DFT results

According to PBE0-D3(BJ)//ωB97X-D3(BJ), gaseous Mn(NH2)(CO)3⁺ (sextet, cation of: amidotricarbonylmanganese) (remark: a ground state's spin is unsure) has an E_el(quartet) − E_el(sextet) of 0.26 eV.